HfAl<sub>2</sub>BaO<sub>6</sub> in P4/mmm, No. 123 (pressurized to 1.5 GPa) was studied in r2SCAN, where its lattice constant a equals 3.727 Å, its density equals 7.507 g/cm³, its mean distance to the nearest neighbour equals 1.986 Å and its mean distance from the Hf site to its 12 nearest neighbours equals 2.500 Å.